Calculated properties

crystal  symmetry  theory  calculated bandgap [eV]
tetragonal BiIn2Ni4Sn5  P-42m  BEEF-vdW  0.00